Task: estimate the DD-PBE0 on HSE06 geometries result for the Ga_Mg–N_O complex in periclase (MgO) (charge -1, spin 1/2, about C4v symmetry, nucleus: O with 5 Mg at 2.02 to 2.11 Å and 1 Ga at 2.22 Å, 2.22 Å from the atom with the most spin, mean of 4 alike) (remark: this charge is never the stable one).
Answer: a_iso(¹⁷O) -104 MHz, axial component of the ¹⁷O hyperfine tensor, (A∥ − A_iso)/2 -9.20 MHz, oxygen-17 quadrupole coupling constant (QCC) -0.48 MHz and N↑ − N↓ in the atom's Voronoi cell 0.066 electrons

Task: estimate the DD-PBE0 on HSE06 geometries result for the Y_Hf–Y_Hf complex in monoclinic HfO2 (charge -1, spin 1/2, about C1 symmetry, nucleus: O with 1 Hf at 2.09 Å and 2 Y at 2.26 to 2.33 Å, with the most spin) (remark: a lower, rearranged state exists).
Answer: a_iso(¹⁷O) -39.2 MHz, axial component of the ¹⁷O hyperfine tensor, (A∥ − A_iso)/2 -120 MHz, oxygen-17 quadrupole coupling constant (QCC) -14.9 MHz and N↑ − N↓ in the atom's Voronoi cell 0.812 electrons

Q: What does r2SCAN on HSE06 geometries give for the N_O–Zn_Sn complex in cassiterite (SnO2) (charge 0, spin 1/2, about C1 symmetry, nucleus: O with 1 N at 1.34 Å, 1 Zn at 2.15 Å and 1 Sn at 2.27 Å, part of the defect, 1.34 Å from the atom with the most spin) (remark: in a test radical the isotropic part was over 25% off the all-electron value)?
A: The a_iso(¹⁷O) is -45.3 MHz and the axial component of the ¹⁷O hyperfine tensor, (A∥ − A_iso)/2 is -42.7 MHz.

Task: estimate the HSE06 result for Ni on Hf's site in HfSiO4 (I41/amd) (charge -1, spin 3/2, about Cs symmetry, nucleus: O with 1 Si at 1.62 Å and 1 Hf at 2.09 Å, 2.35 Å from the atom with the most spin).
Answer: a_iso(¹⁷O) -12.4 MHz, axial component of the ¹⁷O hyperfine tensor, (A∥ − A_iso)/2 -6.36 MHz, oxygen-17 quadrupole coupling constant (QCC) 3.44 MHz, asymmetry parameter η 0.55, N↑ − N↓ in the atom's Voronoi cell 0.102 electrons and s-orbital spin population in the atom's PAW sphere 0.005 electrons

Q: What does HSE06 give for the Mg_Al–Si_Al complex in alpha-Al2O3 (charge -1, spin 1/2, about C1 symmetry, nucleus: O with 1 Si at 1.73 Å and 3 Al at 1.89 to 2.09 Å, 1.73 Å from the atom with the most spin) (remark: this charge is never the stable one)?
A: The a_iso(¹⁷O) is -88.0 MHz, the axial component of the ¹⁷O hyperfine tensor, (A∥ − A_iso)/2 is -7.14 MHz, the N↑ − N↓ in the atom's Voronoi cell is 0.048 electrons, the s-orbital spin population in the atom's PAW sphere is 0.009 electrons and the p-orbital spin population in the atom's PAW sphere is 0.029 electrons.

Q: What does HSE06 give for the Hf_Si–S_O complex in low quartz (SiO2) (charge +1, spin 1/2, about C1 symmetry, nucleus: O with 2 Si at 1.62 Å, 3.25 Å from the atom with the most spin)?
A: The a_iso(¹⁷O) is -7.26 MHz, the axial component of the ¹⁷O hyperfine tensor, (A∥ − A_iso)/2 is -2.09 MHz, the oxygen-17 quadrupole coupling constant (QCC) is -5.38 MHz, the asymmetry parameter η is 0.24, the N↑ − N↓ in the atom's Voronoi cell is 0.016 electrons and the s-orbital spin population in the atom's PAW sphere is 0.001 electrons.

Task: estimate the PBEsol on HSE06 geometries result for the F_O–Y_Hf complex in ordered Hf0.5Zr0.5O2 (Pc, no. 7) (polar orthorhombic phase, Hf and Zr in alternate (001) planes, charge +1, spin 1/2, on the O site with 2 Hf and 1 Zr at a mean 2.11 Å, about C1 symmetry, nucleus: O with 2 Zr at 2.12 to 2.17 Å, 1 O at 2.35 Å and 1 Y at 2.35 Å, with the most spin) (remark: a lower, rearranged state exists).
Answer: a_iso(¹⁷O) -27.1 MHz, axial component of the ¹⁷O hyperfine tensor, (A∥ − A_iso)/2 -69.2 MHz, oxygen-17 quadrupole coupling constant (QCC) -6.92 MHz and N↑ − N↓ in the atom's Voronoi cell 0.458 electrons

Q: What does HSE06 give for the Al_Y–O_i complex in cubic Y2O3 (Ia-3, no. 206) (charge +1, spin 1/2, on the Y site with 6 O at a mean 2.28 Å, about C1 symmetry, nucleus: O with 4 Y at 2.23 to 2.33 Å, 2.78 Å from the atom with the most spin) (remark: this charge is never the stable one)?
A: The a_iso(¹⁷O) is -6.41 MHz, the axial component of the ¹⁷O hyperfine tensor, (A∥ − A_iso)/2 is -6.73 MHz, the oxygen-17 quadrupole coupling constant (QCC) is 0.61 MHz, the asymmetry parameter η is 0.67, the N↑ − N↓ in the atom's Voronoi cell is 0.036 electrons and the s-orbital spin population in the atom's PAW sphere is 0.001 electrons.

Task: estimate the DD-PBE0 on HSE06 geometries result for vanadium replacing Ti in anatase TiO2 (charge -1, spin 1, about C2v symmetry, nucleus: O with 2 Ti at 1.85 to 1.93 Å and 1 V at 2.01 Å, 2.01 Å from the atom with the most spin, mean of 2 alike).
Answer: a_iso(¹⁷O) 1.54 MHz, axial component of the ¹⁷O hyperfine tensor, (A∥ − A_iso)/2 -1.05 MHz, oxygen-17 quadrupole coupling constant (QCC) -1.02 MHz and N↑ − N↓ in the atom's Voronoi cell 0.027 electrons

Task: estimate the PBEsol on HSE06 geometries result for the Zr_La–O_i complex in A-type La2O3 (charge +2, spin 1/2, about C1 symmetry, nucleus: O with 4 La at 2.37 to 2.40 Å, 2.76 Å from the atom with the most spin).
Answer: a_iso(¹⁷O) -4.45 MHz, axial component of the ¹⁷O hyperfine tensor, (A∥ − A_iso)/2 -7.90 MHz, oxygen-17 quadrupole coupling constant (QCC) -0.61 MHz and N↑ − N↓ in the atom's Voronoi cell 0.051 electrons

Q: What does PBEsol on HSE06 geometries give for the Si_Zr–Ti_Zr complex in monoclinic ZrO2 (P21/c, no. 14) (charge +1, spin 1/2, about C1 symmetry, nucleus: O with 1 Si at 1.67 Å and 2 Zr at 2.46 to 2.64 Å, 2.14 Å from the atom with the most spin) (remark: a lower, rearranged state exists)?
A: The a_iso(¹⁷O) is -52.1 MHz, the axial component of the ¹⁷O hyperfine tensor, (A∥ − A_iso)/2 is -62.0 MHz, the oxygen-17 quadrupole coupling constant (QCC) is 6.21 MHz and the N↑ − N↓ in the atom's Voronoi cell is 0.393 electrons.

Task: estimate the PBEsol on HSE06 geometries result for the Li_Zn–Mg_Zn complex in InGaZnO4 (P2/m, no. 10) (Ga and Zn ordered in rows, charge +1, spin 1, about Cs symmetry, nucleus: O with 1 Ga at 1.92 Å, 1 Li at 1.99 Å and 1 Zn at 2.04 Å, with the most spin, mean of 2 alike).
Answer: a_iso(¹⁷O) -11.2 MHz, axial component of the ¹⁷O hyperfine tensor, (A∥ − A_iso)/2 -39.8 MHz, oxygen-17 quadrupole coupling constant (QCC) -7.01 MHz and N↑ − N↓ in the atom's Voronoi cell 0.540 electrons

Task: estimate the r2SCAN on HSE06 geometries result for the Y_Zr–Y_Zr complex in ZrSiO4 (I41/amd, no. 141) (charge -1, spin 1/2, about Cs symmetry, nucleus: O with 1 Si at 1.62 Å, 1 Zr at 2.11 Å and 1 Y at 2.39 Å, 2.85 Å from the atom with the most spin, mean of 2 alike) (remark: in a test radical the isotropic part was over 25% off the all-electron value).
Answer: a_iso(¹⁷O) -5.52 MHz and axial component of the ¹⁷O hyperfine tensor, (A∥ − A_iso)/2 -7.28 MHz

Task: estimate the r2SCAN on HSE06 geometries result for the Cu_Zn–Li_i complex in zincite (ZnO) (charge +1, spin 1/2, about C1 symmetry, nucleus: O with 4 Zn at 1.96 to 1.98 Å, 4.87 Å from the atom with the most spin) (remark: in a test radical the isotropic part was over 25% off the all-electron value).
Answer: a_iso(¹⁷O) -2.01 MHz and axial component of the ¹⁷O hyperfine tensor, (A∥ − A_iso)/2 -1.34 MHz

Task: estimate the DD-PBE0 on HSE06 geometries result for Zr on Ga's site next to interstitial O in beta-Ga2O3 (C2/m) (charge 0, spin 1/2, on the Ga site with 6 O at a mean 2.00 Å, about C1 symmetry, nucleus: O with 2 Ga at 1.86 to 1.92 Å, 1 O at 2.05 Å and 1 Zr at 2.06 Å, 2.05 Å from the atom with the most spin) (remark: this charge is never the stable one).
Answer: a_iso(¹⁷O) -52.4 MHz, axial component of the ¹⁷O hyperfine tensor, (A∥ − A_iso)/2 -46.0 MHz, oxygen-17 quadrupole coupling constant (QCC) -2.48 MHz and N↑ − N↓ in the atom's Voronoi cell 0.253 electrons